First-principles data

Formula	Functional	Remark	Hopping diffusion barrier in the easiest direction [eV]	Barrier for exchange with a surface atom [eV]
a single Mo adatom on Ta(110) with In in a quarter of its top layer	r2SCAN+rVV10	not checked against measurements; the added element's arrangement is assumed	1.381	0.925